DFT results

Formula, Case, Method, Remark, Result
kagome CoSn(10-10)/orthorhombic Cu3Sn(001), -, r2SCAN+rVV10, -, ideal work of separation 2.85 J m⁻²; shortest nearest-neighbour distance across the interface 2.57 Å; Φ(CoSn) − Φ(Cu3Sn) -0.29 eV
interface of InAs0.125P0.875 with InAs0.3125P0.6875 on InP(001), -, HSE06 with spin–orbit coupling, -, ΔEc (InAs0.3125P0.6875 relative to InAs0.125P0.875) -0.089 eV; ΔEv (InAs0.125P0.875 relative to InAs0.3125P0.6875) -0.125 eV; theoretical band gap Eg of InAs0.125P0.875 1.234 eV; theoretical band gap Eg of InAs0.3125P0.6875 1.020 eV
"Nb5Si3 on Si(001), with segregated Be", -, r2SCAN with HSE06 band edges, this method failed its lab check, n-type barrier height 0.41 eV; p-type barrier height 0.71 eV
TaN(11-20) [P-6m2]/orthorhombic CaNb2O4(010), -, r2SCAN+rVV10, this method failed a lab check: work of separation, ideal work of separation 1.41 J m⁻²
cubic Rb2SnCl6(111)/zircon-type CaCrO4(100), -, r2SCAN+rVV10, -, ideal work of separation 0.41 J m⁻²; shortest nearest-neighbour distance across the interface 2.79 Å; dipole potential step across the interface -0.68 eV
WRh3/F-terminated diamond(001), -, r²SCAN, -, interface energy per unit area -1.42 J m⁻²
orthorhombic Sb2S3(100)/rhombohedral NaYS2(10-14), -, r2SCAN+rVV10, -, ideal work of separation 0.29 J m⁻²; shortest nearest-neighbour distance across the interface 2.91 Å; dipole potential step across the interface -0.06 eV
Pnma NiGe(001) on F-43m CdS(110), -, r2SCAN+rVV10 with HSE06 band edges, this method failed a lab check: a barrier's change between two metals on one substrate, n-type barrier height 0.37 eV; p-type barrier height 1.74 eV
rhombohedral Bi(0001)/rhombohedral Al4C3(0001), -, r2SCAN+rVV10, -, shortest nearest-neighbour distance across the interface 3.19 Å; dipole potential step across the interface 0.23 eV
tetragonal CuAl2(211)/cubic RbCaF3(110), -, r2SCAN+rVV10, this method failed a lab check: work of separation, ideal work of separation 0.87 J m⁻²
tetragonal NiSi3P4(102) contacted by MAX-phase Ti2AlN(0001), -, r2SCAN+rVV10 with HSE06 band edges, this method failed a lab check: a barrier's change between two metals on one substrate, n-type barrier height 0.38 eV; p-type barrier height 0.53 eV
TiO2(001) (anatase structure)–Cr(110) interface, -, r2SCAN+rVV10, this method failed a lab check: a work of adhesion's change between two substrates, ideal work of separation 2.20 J m⁻²; interfacial work of adhesion (bounded above by 2γ of the metal) 2.20 J m⁻²; θc 107 degrees
ZrIr3 on O-terminated diamond(001), -, r2SCAN with HSE06 band edges, this method failed its lab check, n-type barrier height 3.48 eV; p-type barrier height 1.82 eV
tetragonal InGaP2(100) [zincblende (110)] on cubic RuSi(110), -, r2SCAN+rVV10 with HSE06 band edges, -, ΔEv (InGaP2 relative to RuSi) -0.72 eV; ΔEc (InGaP2 relative to RuSi) 0.37 eV
ZrZn2/6H-SiC(000-1), -, r²SCAN, -, interface energy per unit area 1.11 J m⁻²
arsenic replacing silicon at the sevenfold interface between CoSi2(001) and Si(001), 1.69×10¹⁴ per cm², r²SCAN, an idealized interface; this method failed its lab check, "ΦBn 0.08 eV; φB,p 0.69 eV"